crystal, space group, case, theory, remark, result
PbCdSeTe(11-20) surface, R3m, 6.4-Å-thick slab, GGA-PBEsol, -, calculated energy gap 1.6 eV
HfTiZr2O8, P-42m, "neutral Hf-on-Zr antisite, 24-atom cell", HSE03, -, calculated widest gap in the density of states around EF 4.704 eV; calculated electronic gap between occupied and empty levels 4.704 eV
Cu2InGaO4, Pmma, -, GGA-PBE, -, calculated widest gap in the density of states around EF 0.394 eV; calculated electronic gap between occupied and empty levels 0.394 eV
IrPtSi2, Pmn2_1, -, vdW-DF-cx, doubtful: it includes the strain energy of another functional's geometry, formation energy from the elements -0.7 eV/atom